crystal	symmetry	method	screening wave vector [Å⁻¹]
alpha-AlNaO$_{2}$	R$\bar{3}$m, no. 166	a fit to the RPA's screening (on r2SCAN's bands)	1.45
LiVCl6	R-3	a fit to the RPA's screening (on r2SCAN's bands)	1.22
Sr4Ge3O10	I4/mmm	a fit to the RPA's screening (on r2SCAN's bands)	1.46
AlSrH$_{5}$	P2$_{1}$2$_{1}$2$_{1}$, no. 19	a fit to the RPA's screening (on r2SCAN's bands)	1.24